DFT results

TS2, oxidation of Zn-S by Br2 in water, cluster Zn(OH)(H2O)2-SH (model of ZnS), 3 further explicit waters, etchant at 1 mol/L, multistep oxidation; at this point: Br-Br breaks and 2 H transfers by B3LYP-D4/C-PCM → Zn-S distance (bond to the leaving group) 2.392 Å, magnitude of the imaginary frequency 758 cm-1